Simulation summary

vacant O site in a stack of (010)-oriented monoclinic HfO2 between TiN(001) contacts with 7.5×10¹⁴ more O atoms per cm², 1.6 Å from the electrode's outer plane at interface 1, at a site bonded to 1 Hf + 1 Ti, 9.4×10¹³ per cm² | r²SCAN (remark: one site in one model; only metastable here) | number of electrons transferred from the defect to the electrode (Bader) 0.87 | shortest Ti-Hf distance across the vacancy 3.71 Å